First-principles data

Compound & Space group & Case & Functional & Remark & Result \\
\hline
LiNbO3-type MgSiO$_3$ & - & -2.4% biaxial strain in the (0001) plane & MACE-MPA-0 (machine-learned potential) & - & strain energy per atom 17.67 meV/atom; average in-plane stress (tensile positive) -14.09 GPa \\
NbTiN$_2$ & No. 123 & on the lattice of HfTiN2 & DFT (PBEsol) & - & Debye temperature Θ$_D$ from the average sound velocity 715.8 K \\
YNi$_5$ & No. 191 & - & RPBE & - & magnetic moment 0.25 μB/atom \\
PbFe$_2$SnO$_6$ & No. 123 & at 6 GPa & MACE-MPA-0 (machine-learned potential) & - & cell volume per atom 11.8 Å³/atom \\
Mn$_2$Ag$_4$GaSn & No. 166 & - & SCAN & - & magnetic moment 1.08 μB/atom \\
CuBiSe2 & Pmmn & +2.4% biaxial strain in the (010) plane & PBE+D3(BJ) & doubtful & average in-plane stress (tensile positive) 2.115 GPa \\
In$_3$Al$_2$As$_5$ & No. 8 & -1.5% biaxial strain in the (001) plane & DFT (PBEsol) & - & computed VBM–CBM gap 0.44 eV \\
ZnNTe$_3$ & No. 12 & - & PBE+D3(BJ) & doubtful & heat of formation 0.41 eV per atom \\
ZrTi$_2$N$_3$ & No. 71 & - & DFT (PBE) & - & a-axis lattice constant 3.093 angstrom; unit cell dimension b 4.390 angstrom; unit-cell edge length c 9.287 angstrom; density 6.031 g cm⁻³; average nearest-neighbour interatomic distance 2.141 angstrom; smallest first-neighbour distance of zirconium 2.195 angstrom \\
PrCoCdIn$_3$ & No. 63 & - & DFT (PBE) & - & a-axis lattice constant 4.385 angstrom; unit cell dimension b 17.20 angstrom; unit-cell edge length c 7.259 angstrom \\
Sb$_2$RuCoO$_6$ & No. 99 & at 1 GPa & DFT (r2SCAN) & - & magnetic moment 0.35 μB/atom \\
Cs$_2$CuAsBr$_6$ & No. 123 & - & DFT (PBE) & doubtful & density of electronic states g(E) within roughly 0.2 eV on either side of the Fermi level 0.172 states/eV per atom \\